[PBEsol on HSE06 geometries] ordered Hf₀.₅Zr₀.₅O₂ in No. 7, fluorine–vacancy defect pair (F_O–V_O), polar orthorhombic phase, Hf and Zr in alternate (001) planes, charge 0, spin 1/2, on the O site with 2 Hf and 1 Zr at a mean 2.11 Å and the O site with 2 Hf and 2 Zr at a mean 2.19 Å, about C1 symmetry, nucleus: O with 2 Hf at 2.03 to 2.13 Å and 1 Zr at 2.17 Å, 5.0 Å from the atom with the most spin: isotropic ¹⁷O hyperfine coupling a = -2.46 MHz, axial ¹⁷O hyperfine coupling b (A∥ = a + 2b) = -0.84 MHz, quadrupole coupling eQVzz/h of ¹⁷O = 1.36 MHz, net spin on the atom (in its Voronoi cell) = 0.006 electrons
[HSE06 on r²SCAN geometries] InGaZnO₄ (amorphous), In atom (bonded to 5 O; 3.30 Å from the defect) at interstitial H (charge -1; as H on metal; nearest metals In at 1.8 Å, In at 2.0 Å, Ga at 3.0 Å, Ga at 3.0 Å and In at 3.1 Å) (remark: such values missed their lab check, which had only other elements; a learned potential made the glass; usually not the lowest form at this charge; includes a lasting rearrangement of the glass): quadrupole coupling C_Q of ¹¹⁵In = -263 MHz
[HSE06 on r²SCAN geometries] In₂O₃ (amorphous), In atom (bonded to 6 O; to 5 O without the defect; 2.49 Å from the defect) at interstitial H (charge -1; as a hydroxyl; nearest metals In at 2.2 Å, In at 2.4 Å, In at 2.5 Å, In at 3.0 Å and In at 3.4 Å) (remark: such values missed their lab check, which had only other elements; a learned potential made the glass; it may ionize in a larger cell; metals trap two of the electrons, and in HSE06 such forms are almost never as stable as charge +1): quadrupole coupling C_Q of ¹¹⁵In = 262 MHz
[r²SCAN] a-InGaZnO (In:Ga:Zn = 1:3:2), Ga atom (bonded to 4 O; 3.75 Å from the defect) at interstitial H (charge -1; as a hydroxyl; nearest metals Zn at 2.4 Å, In at 2.7 Å, In at 2.8 Å, Ga at 2.8 Å and Ga at 3.0 Å) (remark: not checked against measurements; a learned potential made the glass; it may ionize in a larger cell; metals trap two of the electrons, and in HSE06 such forms are almost never as stable as charge +1; without the cell's charged background, about 0.2 eV higher per unit of positive charge; with the core hole its sign may differ): initial-state Ga 1s binding-energy shift (relative to its element's mean in the defect-free film) = -0.43 eV, initial-state Ga 1s binding-energy shift (relative to the same atom without the defect) = -0.18 eV